Calculated properties

NiCuIn (Amm2); PBEsol; formation energy from the elements 0.0 eV per atom
Sn2PbSi (P-6m2); HSE06; calculated electronic band gap 0.0 eV
Ta2SiGe3 (Cm); LDA; mean density of states in a window of roughly ±0.2 eV centred on E_F 0.279 states/eV per atom
KNaN2Cl (C2/m); PET-MAD-S 1.6 (machine-learned potential); G_VRH 14.28 GPa; Young's modulus E in the Hill approximation 35.45 GPa; max. Γ phonon freq. (computed cell) 1941 cm-1; mixing energy relative to K2N2Cl and Na2N2Cl in the C2/m structure 16.63 meV atom⁻¹; VRH Poisson's ratio 0.241; polycrystalline longitudinal elastic wave velocity v_l 4.471 km/s
Ge3Si2C (I-4m2), P = 10 GPa; GFN1-xTB (tight binding); mean density of states in a window of roughly ±0.2 eV centred on E_F 0.061 states/eV per atom
TiIr3 (P6_3/mmc); r²SCAN; mean density of states in a window of roughly ±0.2 eV centred on E_F 0.748 states/eV per atom
CdSnGeO5 (C2/c); r2SCAN+D3(BJ); volume 13 Å³ per atom
Bi4Te4I3Cl (Cm); rVV10 (remark: without LO-TO splitting); highest optical phonon frequency at Γ 158 cm-1